Computed values

r2SCAN predicts that BeW2 (I4/mcm, No. 140) (non-spin-polarized) has a mass density of 16.03 g/cm3, a cohesion energy of 6.69 eV/atom and a Fermi-level density of states of 0.305 per eV per atom.

r2SCAN predicts that CdRu3Ta2 (P4/mmm, No. 123) has a mass density of 13.39 g/cm3, a formation energy with respect to competing phases of -32 meV atom⁻¹, a cohesion energy of 6.35 eV/atom and a Fermi-level density of states of 0.25 per eV per atom.

r²SCAN+rVV10 predicts that ScSiTe3 (P21/m) has a mass density of 5.24 g/cm3, a formation energy with respect to competing phases of 184 meV atom⁻¹, a cohesion energy of 3.93 eV/atom and a Fermi-level density of states of 0.32 per eV per atom.

r2SCAN gives DyCuOSe (P4/nmm) a mass density of 8.20 g/cm3 and a formation energy with respect to competing phases of 10 meV atom⁻¹.

r2SCAN predicts that Co3InSn2 (P6/mmm) has a mass density of 8.53 g/cm3, a formation energy with respect to competing phases of 34 meV atom⁻¹, a cohesion energy of 3.82 eV/atom and a Fermi-level density of states of 0.31 per eV per atom.

r2SCAN predicts that SnRh6Sb (Fm-3m, No. 225) has a mass density of 11.76 g/cm3, a formation energy with respect to competing phases of 33 meV atom⁻¹, a cohesion energy of 5.03 eV/atom and a Fermi-level density of states of 0.81 per eV per atom.

rev-vdW-DF2 gives SnBrF (P4/nmm) a mass density of 5.57 g/cm3 and a formation energy with respect to competing phases of 7 meV atom⁻¹.

r²SCAN+U predicts that NiCu8Sr7O16 (Cm, No. 8) has a mass density of 5.77 g/cm3 and a formation energy with respect to competing phases of 76 meV atom⁻¹.

r2SCAN gives Zn2GeS4 (I-4) a mass density of 3.80 g/cm3, a formation energy with respect to competing phases of 19 meV atom⁻¹ and a cohesion energy of 3.36 eV/atom.

r²SCAN+rVV10 predicts that ZrGeTe3 (R-3, No. 148) has a mass density of 5.99 g/cm3, a formation energy with respect to competing phases of 97 meV atom⁻¹, a cohesion energy of 4.07 eV/atom and a Fermi-level density of states of 0.42 per eV per atom.

r2SCAN gives Ba4ZnO (C2/m) a mass density of 4.22 g/cm3, a formation energy with respect to competing phases of 136 meV atom⁻¹, a cohesion energy of 2.94 eV/atom and a Fermi-level density of states of 0.71 per eV per atom.

r²SCAN+U gives Mo7Nb8SbO32 (Fmmm, No. 69) a mass density of 5.86 g/cm3, a formation energy with respect to competing phases of 44 meV atom⁻¹ and a Fermi-level density of states of 0.02 per eV per atom.

r²SCAN+rVV10 gives CdSiP2 (P-4m2) a mass density of 3.99 g/cm3, a formation energy with respect to competing phases of 103 meV atom⁻¹ and a cohesion energy of 3.49 eV/atom. As measured, CdSiP2 (I-42d) has a density of 3.97 g/cm³ (298 K, pycnometry).

r²SCAN+rVV10 gives Ba12Si3O5 (Ia-3d, No. 230) a mass density of 4.66 g/cm3, a formation energy with respect to competing phases of 122 meV atom⁻¹, a cohesion energy of 4.30 eV/atom and a Fermi-level density of states of 0.64 per eV per atom.

r2SCAN gives Ca3LiSbO6 (R-3c, No. 167) a mass density of 4.16 g/cm3, a formation energy with respect to competing phases of -18 meV atom⁻¹ and a cohesion energy of 5.15 eV/atom.

r2SCAN predicts that C14 Mg2Sr has a mass density of 2.40 g/cm3, a formation energy with respect to competing phases of -40 meV atom⁻¹, a cohesion energy of 1.85 eV/atom and a Fermi-level density of states of 0.67 per eV per atom.

r²SCAN+U predicts that Nb8Co7BiSr16O48 (P-1, No. 2) has a mass density of 5.79 g/cm3.

HSEsol gives In8Sc7MnSe16 (C2/m, No. 12) a mass density of 5.45 g/cm3 and a formation energy with respect to competing phases of 69 meV atom⁻¹.

r²SCAN+rVV10 gives BiCsF6 (Fm-3m, No. 225) a mass density of 3.13 g/cm3, a formation energy with respect to competing phases of 77 meV atom⁻¹ and a cohesion energy of 3.46 eV/atom.

r2SCAN predicts that Zn4KP3 (R-3m, No. 166) has a mass density of 4.11 g/cm3, a formation energy with respect to competing phases of -8 meV atom⁻¹ and a cohesion energy of 2.52 eV/atom.

r2SCAN gives L12 Cu3Pd (Pm-3m, No. 221) a mass density of 9.96 g/cm3, a formation energy with respect to competing phases of -11 meV atom⁻¹, a cohesion energy of 4.04 eV/atom and a Fermi-level density of states of 0.37 per eV per atom.

r²SCAN+rVV10 predicts that In2Te2Se (Cc) has a mass density of 5.52 g/cm3, a formation energy with respect to competing phases of 11 meV atom⁻¹ and a cohesion energy of 3.09 eV/atom.

r2SCAN predicts that MgBaSi (P4/nmm, No. 129) has a mass density of 3.71 g/cm3, a formation energy with respect to competing phases of -98 meV atom⁻¹, a cohesion energy of 3.28 eV/atom and a Fermi-level density of states of 0.08 per eV per atom. In experiments on MgBaSi (P4/nmm), the density is 3.76 g/cm³ (anti-PbFCl type, from cell volume, X-ray).

r2SCAN predicts that Hg3O2Cl2 (P2_1/c, No. 14) has a mass density of 8.43 g/cm3, a formation energy with respect to competing phases of 9 meV atom⁻¹ and a cohesion energy of 1.96 eV/atom. Experimentally, Hg3O2Cl2 (P21/c) has a density of 8.53 g/cm³ (monoclinic, black form).

r2SCAN gives CuSc3Si2 (Pnma, No. 62) a mass density of 3.83 g/cm3, a formation energy with respect to competing phases of 30 meV atom⁻¹, a cohesion energy of 4.92 eV/atom and a Fermi-level density of states of 0.58 per eV per atom.

r2SCAN gives Ca3Al2Si2 (Immm) a mass density of 2.24 g/cm3, a formation energy with respect to competing phases of 6 meV atom⁻¹, a cohesion energy of 3.76 eV/atom and a Fermi-level density of states of 0.24 per eV per atom.

r²SCAN+rVV10 gives Ga3Sc5 (Pbam, No. 55) (non-spin-polarized) a mass density of 4.45 g/cm3, a cohesion energy of 4.34 eV/atom and a Fermi-level density of states of 0.677 per eV per atom.

r2SCAN predicts that W2Li2O7 (P-1, No. 2) has a mass density of 6.03 g/cm3, a formation energy with respect to competing phases of -3 meV atom⁻¹ and a cohesion energy of 5.93 eV/atom.

r2SCAN predicts that Sn3Ca2O8 (C2/m, No. 12) has a mass density of 5.20 g/cm3, a formation energy with respect to competing phases of 16 meV atom⁻¹ and a cohesion energy of 5.13 eV/atom.

r2SCAN predicts that n = 3 Ruddlesden–Popper Ti3Sr4O10 has a mass density of 5.06 g/cm3, a formation energy with respect to competing phases of -1 meV atom⁻¹ and a cohesion energy of 6.33 eV/atom.

r2SCAN gives Ta2ThO7 (C2/m, No. 12) a mass density of 9.37 g/cm3, a formation energy with respect to competing phases of -19 meV atom⁻¹ and a cohesion energy of 7.58 eV/atom.

r2SCAN gives InCu3O6 (R-3, No. 148) a mass density of 6.01 g/cm3, a formation energy with respect to competing phases of 238 meV atom⁻¹, a cohesion energy of 3.81 eV/atom and a Fermi-level density of states of 0.19 per eV per atom.